When a single zinc adatom at a close-packed step of V(110) is calculated with PBEsol, the distance to the nearest V atom (at the step's foot) is 2.51 Å, the Bader charge (at the step's foot) is -0.38 e and the magnitude of its Hirshfeld spin moment (at the step's foot) is 0.00 μB.